Calculated properties

With r2SCAN+rVV10, we obtain for a vacuum-separated HfO2 (010) slab containing 6 cation planes and constructed from the non-centrosymmetric orthorhombic structure (space group Pca2_1) (polar axis along c, under -3% biaxial strain, clean surfaces) (remark: not checked against measurements; the k-mesh can miss a band edge) an E_ea relative to the bulk conduction-band edge (mean of both sides) of 3.04 eV.
With one-shot HSE06 on r2SCAN+rVV10 orbitals and geometries, we obtain for a free-standing (110) film of 8 cation layers cut from monoclinic (P21/c) ZrO2 (bare) (remark: not checked against measurements; the k-mesh can miss a band edge) an E_ea relative to the bulk conduction-band edge (mean of both sides) of 1.50 eV.
Calculations on an unsupported 6-cation-layer Hf0.5Zr0.5O2 (001) slab cleaved from the monoclinic P21/c phase (Hf and Zr ordered on alternate planes, bare slab biaxially strained by -3%) with r2SCAN+rVV10 (remark: not checked against measurements; the k-mesh can miss a band edge) yield an EA (bulk band edge, higher-vacuum-level surface) of 3.52 eV and an EA (bulk band edge, lower-vacuum-level surface) of 3.41 eV.
With one-shot HSE06 on r2SCAN+rVV10 orbitals and geometries, we obtain for a freestanding anatase-phase (I41/amd) TiO2 nanosheet with (112) faces and 6 cation layers (under -2% biaxial strain, clean surfaces) (remark: not checked against measurements; one-shot gaps come out too wide in this compound; the k-mesh can miss a band edge) an E_ea relative to the bulk conduction-band edge (mean of both sides) of 4.81 eV.